Computed values

compound	symmetry	method	result
ScPt2Zn3	P6/mmm	r2SCAN meta-GGA	ħω_p (intraband, unscreened) 6.23 eV; unscreened plasma energy (minimum over polarisation directions) 5.06 eV; lowest plasmon energy 12.38 eV; −ε1/ε2 at 633 nm 0.75; solar absorptance αs (opaque) 37 %; luminous transmittance of a 10 nm thick film 45 %
ErCuPb	P63mc, No. 186	r2SCAN meta-GGA	ħω_p (intraband, unscreened) 2.14 eV; unscreened plasma energy (minimum over polarisation directions) 1.45 eV; lowest plasmon energy 13.45 eV; solar absorptance αs (opaque) 49 %; luminous transmittance of a 10 nm thick film 15 %; spectral extent of optical hyperbolicity 0.00 eV
Ti2Sn	Cmcm	r2SCAN meta-GGA	ħω_p (intraband, unscreened) 2.26 eV; unscreened plasma energy (minimum over polarisation directions) 1.89 eV; lowest plasmon energy 16.32 eV; solar absorptance αs (opaque) 46 %; luminous transmittance of a 10 nm thick film 24 %; spectral extent of optical hyperbolicity 0.00 eV
LaNiAsN	P4/nmm, No. 129	r2SCAN meta-GGA	ħω_p (intraband, unscreened) 3.35 eV; unscreened plasma energy (minimum over polarisation directions) 2.15 eV; lowest plasmon energy 13.97 eV; solar absorptance αs (opaque) 62 %; luminous transmittance of a 10 nm thick film 48 %; spectral extent of optical hyperbolicity 0.00 eV
Mo2Ga5	P4/mbm	r2SCAN meta-GGA	ħω_p (intraband, unscreened) 3.29 eV; unscreened plasma energy (minimum over polarisation directions) 3.07 eV; lowest plasmon energy 17.82 eV; solar absorptance αs (opaque) 44 %; luminous transmittance of a 10 nm thick film 25 %; spectral extent of optical hyperbolicity 0.00 eV
BaAg2In2	I4/mmm, No. 139	r2SCAN meta-GGA	ħω_p (intraband, unscreened) 4.30 eV; unscreened plasma energy (minimum over polarisation directions) 4.11 eV; lowest plasmon energy 9.45 eV; −ε1/ε2 at 633 nm 0.60; solar absorptance αs (opaque) 36 %; luminous transmittance of a 10 nm thick film 31 %
MnPt3	I4/mmm, No. 139	r2SCAN meta-GGA	ħω_p (intraband, unscreened) 4.13 eV; unscreened plasma energy (minimum over polarisation directions) 3.71 eV; −ε1/ε2 at 633 nm 0.14; solar absorptance αs (opaque) 33 %; luminous transmittance of a 10 nm thick film 13 %; spectral extent of optical hyperbolicity 0.00 eV
La2PdCu3Sb4	P-4m2, No. 115	r2SCAN meta-GGA	ħω_p (intraband, unscreened) 4.22 eV; unscreened plasma energy (minimum over polarisation directions) 1.64 eV; lowest plasmon energy 13.92 eV; solar absorptance αs (opaque) 43 %; luminous transmittance of a 10 nm thick film 22 %; spectral extent of optical hyperbolicity 0.00 eV
CoAl3	P42/mnm, No. 136	r2SCAN meta-GGA	ħω_p (intraband, unscreened) 2.54 eV; unscreened plasma energy (minimum over polarisation directions) 2.33 eV; lowest plasmon energy 17.38 eV; solar absorptance αs (opaque) 48 %; luminous transmittance of a 10 nm thick film 23 %; spectral extent of optical hyperbolicity 0.00 eV
Ir3AuZn4	I4/mmm, No. 139	r2SCAN meta-GGA	ħω_p (intraband, unscreened) 5.71 eV; unscreened plasma energy (minimum over polarisation directions) 5.45 eV; lowest plasmon energy 19.29 eV; −ε1/ε2 at 633 nm 0.22; solar absorptance αs (opaque) 39 %; luminous transmittance of a 10 nm thick film 25 %
Ti5GaAl4	P4/mmm, No. 123	r2SCAN meta-GGA	ħω_p (intraband, unscreened) 4.86 eV; unscreened plasma energy (minimum over polarisation directions) 4.20 eV; lowest plasmon energy 16.95 eV; solar absorptance αs (opaque) 44 %; luminous transmittance of a 10 nm thick film 27 %; spectral extent of optical hyperbolicity 0.00 eV
Ag3Au2Zn4	C2/m, No. 12	r2SCAN meta-GGA	ħω_p (intraband, unscreened) 8.67 eV; unscreened plasma energy (minimum over polarisation directions) 7.95 eV; −ε1/ε2 at 633 nm 6.8; solar absorptance αs (opaque) 16 %; luminous transmittance of a 10 nm thick film 56 %; spectral extent of optical hyperbolicity 0.00 eV
CuHfSnS3	Pmma	r²SCAN+rVV10	ħω_p (intraband, unscreened) 3.02 eV; unscreened plasma energy (minimum over polarisation directions) 1.00 eV; lowest plasmon energy 19.15 eV; interband absorption edge 0.73 eV; solar absorptance αs (opaque) 61 %; luminous transmittance of a 10 nm thick film 50 %
Ca3PdGa3Sn2	P-62m, No. 189	r2SCAN meta-GGA	ħω_p (intraband, unscreened) 3.72 eV; unscreened plasma energy (minimum over polarisation directions) 3.39 eV; lowest plasmon energy 13.03 eV; −ε1/ε2 at 633 nm 0.09; solar absorptance αs (opaque) 42 %; luminous transmittance of a 10 nm thick film 21 %
BaPd3Au2	P6/mmm	r2SCAN meta-GGA	ħω_p (intraband, unscreened) 3.80 eV; unscreened plasma energy (minimum over polarisation directions) 2.91 eV; lowest plasmon energy 4.98 eV; transparency window width above the plasmon energy 0.00 eV; solar absorptance αs (opaque) 47 %; luminous transmittance of a 10 nm thick film 26 %
ZrAg2	I4/mmm, No. 139	r2SCAN meta-GGA	ħω_p (intraband, unscreened) 2.96 eV; unscreened plasma energy (minimum over polarisation directions) 2.36 eV; lowest plasmon energy 11.04 eV; −ε1/ε2 at 633 nm 0.09; solar absorptance αs (opaque) 45 %; luminous transmittance of a 10 nm thick film 26 %